Computed values

| Formula | Symmetry | Case | Functional | Result |
|---|---|---|---|---|
| Ta$_{2}$CoO$_{6}$ | #136 | NSP calculation | GGA-PBEsol | energy relative to the ferromagnetic start 364.0 meV per Co atom |
| InAl$_{2}$YN$_{4}$ | #25 | - | GGA-PBE | hole mass (harmonic mean over directions) 0.335 m_e |